Simulation summary

With RPBE//rev-vdW-DF2, we obtain for CH3 adsorbed on Ru(10-15) precovered with 1.8 (Cp) per nm² (1.69 nm² cell) (remark: the same calculation in rev-vdW-DF2 missed its lab check on clean surfaces) an adsorption energy E_ads (negative = bound) of -2.00 eV.